Simulation summary

| Compound | Space group | System | Method | Remark | Result |
|---|---|---|---|---|---|
| beta-gallium sesquioxide | - | Fe_Ga-Li_i, charge +1, spin 5/2, on the Ga site with 6 O at a mean 2.00 Å, about C1 symmetry, nucleus: O with 3 Ga at 1.86 to 2.11 Å and 1 Fe at 2.05 Å, 2.05 Å from the atom with the most spin | r2SCAN on HSE06 geometries | in a test radical the isotropic part was over 25% off the all-electron value | isotropic ¹⁷O hyperfine coupling a -11.6 MHz; axial ¹⁷O hyperfine coupling b (A∥ = a + 2b) -3.03 MHz |
| F-43m InAs containing 5.6×10²⁰ cm⁻³ of Cl_As defects (3.12% of As sites) | - | periodic array of neutral dopants, at the undoped r2SCAN+rVV10 lattice, site symmetry mm2, no spin-orbit coupling | TASK on r2SCAN geometries | not checked against measurements; the host is distorted throughout the cell | band velocity relative to the undoped band's (corrected for the array's band folding, conduction band, at the level that one electron per dopant would reach) 0.79; spectral weight kept by the unfolded band (conduction band, at the level that one electron per dopant would reach) 70 %; share of the band on Cl (conduction band, at the level that one electron per dopant would reach) 0.4 %; share of the band on the replaced atom before doping (conduction band, at the level that one electron per dopant would reach) 1.2 % |
| hexagonal WC (tungsten monocarbide) | P-6m2, hexagonal | Fe_C, chemical-potential range limited by precipitation of the pure elements or by vacancies forming spontaneously, without other compounds as competing phases | PBEsol on r2SCAN geometries | not checked against measurements | solution energy (W-rich, Fe from bulk Fe) 5.93 eV; solution energy (C-rich, Fe from bulk Fe) 6.42 eV |
| rhombohedral barium metatitanate | - | Ir_Ti, best-case growth conditions for incorporation, μ_Ir = 0 eV and μ_Ti = -7.78 eV with the elemental standard states as zero | r2SCAN with HSE06 band edges | an unsure finite-size correction; not checked against measurements | formation energy with Fermi level at valence band top (charge +5) -4.96 eV |
| hexagonal La2O3 | P-3m1 | Fe on La's site, charge +3, spin 2, about C1 symmetry, nucleus: O with 1 Fe at 1.70 Å and 3 La at 2.65 to 2.94 Å, 1.7 Å from the atom with the most spin | r2SCAN on HSE06 geometries | this charge is never the stable one; a lower, rearranged state exists | quadrupole coupling eQVzz/h of ¹⁷O -5.80 MHz; net spin on the atom (in its Voronoi cell) 0.206 electrons |
| gas-phase ligand-exchange reaction GeCl4 + In(CH3)3 → GeCl3CH3 + In(CH3)2Cl | - | - | ωB97M-V//ωB97X-D3(BJ) | - | Eckart tunneling factor at the highest transition state (100 °C) 1; Eckart tunneling factor at the highest transition state (200 °C) 1; Eckart tunneling factor at the highest transition state (300 °C) 1; Eckart tunneling factor at the highest transition state (400 °C) 1 |
| gas-phase ligand exchange YCp3 + AlH3 → YHCp2 + AlH2Cp | - | - | collision-limit rate theory on ωB97M-V//ωB97X-D3(BJ) | not checked against measurements; no saddle was found, and the real rate may be far lower | log10 of an upper bound on the rate constant in cm³ molecule⁻¹ s⁻¹ (100 °C, high-pressure limit) -19.2; log10 of an upper bound on the rate constant in cm³ molecule⁻¹ s⁻¹ (200 °C, high-pressure limit) -16.3; log10 of an upper bound on the rate constant in cm³ molecule⁻¹ s⁻¹ (300 °C, high-pressure limit) -14.4; log10 of an upper bound on the rate constant in cm³ molecule⁻¹ s⁻¹ (400 °C, high-pressure limit) -13.0 |
| amorphous InGaZnO4 with 6.9 OH groups per square nanometer | - | reaction O-Hf(NEtMe)3* + H2O → O-Hf(NEtMe)2(OH)* + HNEtMe (co-reactant's ligand exchange; following O-H* + Hf(NEtMe)4 → O-Hf(NEtMe)3* + HNEtMe; the grafted Hf is bonded to two O of the surface), periodic surface cell, 1.16 nm² | transition-state theory on HSE06-D3(BJ)//r2SCAN+rVV10 | r2SCAN+rVV10 missed its lab check on barriers; one patch of a glass that a learned potential made; the products lie above the transition state; the reference surface relaxed to a lower form | log10 of the rate of crossing the barrier in s⁻¹ (from the gas at 1 Torr, per free site, 200 °C) 4.9; log10 of the rate of crossing the barrier in s⁻¹ (from the gas at 1 Torr, per free site, 300 °C) 4.5; log10 of the rate of crossing the barrier in s⁻¹ (from the gas at 1 Torr, per free site, 400 °C) 4.2; log10 of the rate constant of crossing the barrier in s⁻¹ (from the adsorbed state, 100 °C) 4.9; log10 of the rate constant of crossing the barrier in s⁻¹ (from the adsorbed state, 200 °C) 6.6; log10 of the rate constant of crossing the barrier in s⁻¹ (from the adsorbed state, 300 °C) 7.7 |
| bare C-type (bixbyite) In2O3(111) | - | etch step *OH + *OH → *O + H2O(g) (H2O forming from OH and a neighbouring OH; once the site has reacted with 2 HCl), supercell cross-section 1.78 nm² | HSE06-D3(BJ)//r2SCAN+rVV10 | not checked against measurements; a better way to the gas may need less; the initial surface may have a lower form | overall barrier (largest rise from any state to a later one, desorption included) 2.66 eV |
| rock salt GaN with Be on 8.33% of the cation sites and Sn on 8.33% of the cation sites | - | stress-free, one quasi-random Ga40Be4Sn4N48 cell | r2SCAN+rVV10 | - | effective coordination number of Ga 5.7; mean bond length of Ga 2.102 Å; effective coordination number of Sn 6.0; mean bond length of Sn 2.161 Å; effective coordination number of Be 3.0; mean bond length of Be 1.708 Å |
| Al(CH3) adsorbed on Al-terminated Ni2Al3(10-11) | - | - | rev-vdW-DF2 | this method missed its lab check | formation energy (against Al(s), CH4(g) and H2(g)) -0.04 eV |
| gaseous CH2=C=O | - | name: ketene | binary-encounter-Bethe (BEB) theory on G0W0 levels//ωB97X-D3(BJ) | not checked against measurements | electron-impact ionization rate coefficient (Maxwellian electrons, kT = 2 eV) 1.2e-16 m³/s; electron-impact ionization rate coefficient (Maxwellian electrons, kT = 3 eV) 9.5e-16 m³/s; electron-impact ionization rate coefficient (Maxwellian electrons, kT = 5 eV) 6.3e-15 m³/s; electron-impact ionization rate coefficient (Maxwellian electrons, kT = 10 eV) 3.5e-14 m³/s |
| gas-phase ligand-exchange reaction SiH3N(CH3)2 + SiF4 → SiH2FN(CH3)2 + SiHF3 | - | - | ωB97X-D3(BJ) | - | reaction entropy at 298 K and 1 bar 9.1 J/(mol K); zero-point contribution to the reaction enthalpy 3.3 kJ/mol |
| gaseous InMe(NMe2) | - | name: (dimethylamido)(methyl)indium | binary-encounter-Bethe (BEB) theory on G0W0 levels//ωB97X-D3(BJ) | not checked against measurements | electron-impact ionization rate coefficient (Maxwellian electrons, kT = 2 eV) 1e-15 m³/s; electron-impact ionization rate coefficient (Maxwellian electrons, kT = 3 eV) 5.8e-15 m³/s; electron-impact ionization rate coefficient (Maxwellian electrons, kT = 5 eV) 2.9e-14 m³/s; electron-impact ionization rate coefficient (Maxwellian electrons, kT = 10 eV) 1.3e-13 m³/s |
| reaction of the OH⁻ anion with SiF3–OSi(OH)3 (model compound for SiO2) that cleaves the Si–O linkage in water | - | 2 additional explicit H₂O, etchant at 1 mol L⁻¹, associative reaction path | ωB97M-V/SMD//B3LYP-D4 | this method missed its lab check | Gibbs energy barrier at 25 °C (largest rise from the reactants or any minimum reached first) 73.8 kJ/mol; log10 of the Eyring rate per bond in s⁻¹ (25 °C, 1 mol/L of etchant) -0.1 |
| 4H-carborundum | - | P_C-Sc_Si, most stable geometry for each charge state | HSE06 | not checked against measurements | relaxation volume (charge 0) 20.1 Å³; slope of the formation energy with tensile biaxial strain in the (001) plane (charge 0) -679 meV/%; slope of the formation energy with tensile strain under uniaxial stress along [100] (charge 0) -269 meV/% |
| monoclinic HfO2 | P21/c | W on Hf's site next to a vacancy of Hf, net spin 1 μB at charge -1 and 0 μB at charge -2 | HSE06 | one charge is never the lowest (negative U); from an extrapolated curve; such values missed their lab check | relaxation energy (charge -1, from the geometry of charge -2) 1.44 eV; Huang Rhys factor (charge -1, from the geometry of charge -2) 43 |
| gas-phase ion-pair formation e⁻ + Mg(SiMe3)Cl → MgCl⁻ + SiMe3⁺ + e⁻ | - | - | B2GP-PLYP-D3(BJ)//ωB97X-D3(BJ) | not checked against measurements | thermochemical threshold energy at 0 K 7.06 eV |
| α-Al2O3 | R-3c | Re on Al's site, in its lowest form at each charge | HSE06 | the supercell may bias an open shell's anisotropy; not checked against measurements | lowest principal value of the elastic dipole (positive if it expands the crystal) (charge -1, Fermi level at the valence band top) 10.5 eV; middle principal value of the elastic dipole (positive if it expands the crystal) (charge -1, Fermi level at the valence band top) 19.1 eV; highest principal value of the elastic dipole (positive if it expands the crystal) (charge -1, Fermi level at the valence band top) 19.9 eV |
| In–O bond scission in aqueous In(OH)2(H2O)-OIn(OH)2(H2O), a molecular model of In2O3, by H2O with the aid of NH3 | - | with 3 extra water molecules treated explicitly, 1 mol L⁻¹ etchant, via hydrolysis | r2SCAN-D4/SMD//B3LYP-D4 | this method missed its lab check; in ωB97M-V/SMD it lies below a neighboring minimum, so is no barrier from that side; includes the metal's uptake of water; the metal may hold too few waters; forms with a further bridge, which can be much lower, were left out | Gibbs energy of the transition state relative to the separated reactants (In-O breaks, 25 °C) -37.4 kJ/mol |
| amorphous mixed oxide of indium, gallium and zinc in the atomic proportions 2:3:1 | - | O atom (bonded to 3 Ga at 1.81 to 2.11 Å), melt-quench model no. 7, without defects | LAK on r2SCAN geometries | such values missed their lab check; a learned potential made the glass | quadrupole coupling C_Q of ¹⁷O 5.03 MHz |
| HF attack on a Ti(OH)F2-OTi(OH)3 cluster representing TiO2 with Ti–O bond rupture in aqueous medium | - | 3 extra explicit H2O, [etchant] = 1 M, incoming ligand coordinates to the metal first | PBE0-D3(BJ)/SMD//B3LYP-D4 | this method missed its lab check; rough, as its top isn't a saddle; the metal has fewer neighbors than in many solids, so may react far more easily than its film; the metal may hold too few waters; ωB97M-V's barriers on metals are below measured ones; forms with a further bridge, which can be much lower, were left out | Gibbs energy barrier at 25 °C (largest rise from the reactants or any minimum reached first) 61.8 kJ/mol; log10 of the Eyring rate per bond in s⁻¹ (25 °C, 1 mol/L of etchant) 2.0 |
| one Pb atom on free-standing graphene with a divacancy whose 4 rim atoms are alternately substituted by N and O | - | - | r2SCAN+rVV10 | not checked against measurements | barrier to pass through the sheet from where it lands 2.80 eV |
| SnF4 surface with (001) orientation | - | reaction SnH3* + F* → Sn vacancy + SnH3F(g) at a top Sn atom (originally bonded to 6 F), 1.65 nm^2 surface supercell | HSE06-D3(BJ)//r2SCAN+rVV10 | not checked against measurements; a state may be metastable | desorption energy of the etch product 3.42 eV |
| amorphous InZnO_x (In/Zn = 1/3) | - | O atom (bonded to 1 In and 3 Zn; 3.95 Å from the defect) at an O vacancy holding two H (charge +2; as one H on metal and a hydroxyl; the missing O was bonded to 3 In and 1 Zn; nearest metals Zn at 1.7 Å, In at 2.0 Å, In at 2.6 Å, In at 3.0 Å and In at 3.6 Å) | r²SCAN | such values missed their lab check; a learned potential made the glass | quadrupole coupling C_Q of ¹⁷O -0.65 MHz; field-gradient asymmetry η 0.42 |
| Al_2 adsorbed on C54-phase TiSi2(001), clean surface | - | most stable structure located, not reacted with the substrate | PBEsol | the same calculation in r2SCAN+rVV10 missed its lab check; the thin slab distorts; the surface is metastable, as it has a lower form | energy per atom relative to the bulk metal 0.08 eV; binding energy per atom against free atoms (positive if bound) 3.73 eV |
| Si0.5Ge0.5(100), with OH on each dimer's Si and H on its Ge, on alternate sides of the row | - | reaction O-H* + WF6 → O-WF5* + HF (first ligand exchange), 1.22 nm² cell | transition-state theory on r2SCAN+rVV10 | this method missed its lab check on barriers; one random arrangement of the alloy | log10 of the rate of crossing the barrier in s⁻¹ (from the gas at 1 Torr, per free site, 100 °C) 0.6; log10 of the rate of crossing the barrier in s⁻¹ (from the gas at 1 Torr, per free site, 200 °C) 0.5; log10 of the rate of crossing the barrier in s⁻¹ (from the gas at 1 Torr, per free site, 300 °C) 0.6; log10 of the rate of crossing the barrier in s⁻¹ (from the gas at 1 Torr, per free site, 400 °C) 0.6; log10 of the rate constant of crossing the barrier in s⁻¹ (from the adsorbed state, 100 °C) 5.9; log10 of the rate constant of crossing the barrier in s⁻¹ (from the adsorbed state, 200 °C) 7.4 |
| CH3OH(ads) → CH2OH(ads) + H(ads) on acetylacetonate-covered Mo(110) (2.3 ligands/nm²) | - | 1.75 nm² cell, acac: acetylacetonate | harmonic transition-state theory on RPBE//rev-vdW-DF2 | the layer has a lower arrangement that the search missed; the barrier may be too high, as the path starts above the reactants' lowest state | log10 of the forward rate constant in s⁻¹ (200 °C) 1.5; log10 of the forward rate constant in s⁻¹ (300 °C) 3.5; log10 of the forward rate constant in s⁻¹ (400 °C) 4.9; log10 of the backward rate constant in s⁻¹ (300 °C, per site at unit coverages) 4.1 |
| Ti2CN | I41/amd | added Au atom, an ordered alloy, having taken the site of one C, which it pushed off | r²SCAN | - | Bader charge of Au -0.87 e; magnetic moment of Au 0 μB; relaxation volume 27.1 Å³; shortest Au-C distance 2.31 Å; shortest Au-Ti distance 2.40 Å; shortest Au-N distance 2.99 Å |
| the aqueous cleavage of the Si-N bond of Si(OH)3-NH2 (a cluster model of silicon nitride) by H3PO4 | - | 6 further explicit waters, etchant at 1 mol/L, associative path | r2SCAN-D4/SMD//B3LYP-D4 | this method missed its lab check; the vibrations don't confirm a saddle | Gibbs energy of the first transition state relative to the separated reactants (Si-O forms, 25 °C) -6.9 kJ/mol |
| HfSiO4 | I41/amd | Sb on Hf's site, charge -2, spin 1/2, about D2d symmetry, nucleus: Hf with 8 O at 2.03 to 2.39 Å, 3.64 Å from the atom with the most spin, mean of 4 alike | r2SCAN on HSE06 geometries | this charge is never the stable one | net spin on the atom (in its Voronoi cell) 0.017 electrons |
| 4H-SiC(11-20) with hydrogen surface termination | - | neutral Ga atom on Si's site, slab area 1.07 nm² per cell | r2SCAN+rVV10 | its k-points omit Γ, so the gap may be too wide | highest occupied level of the slab (with Ga in the top atomic layer, relative to vacuum) -5.55 eV; lowest unoccupied level of the slab (with Ga in the top atomic layer, relative to vacuum) -5.19 eV; highest occupied level of the slab (with Ga in the second atomic layer, relative to vacuum) -5.54 eV; lowest unoccupied level of the slab (with Ga in the second atomic layer, relative to vacuum) -5.38 eV |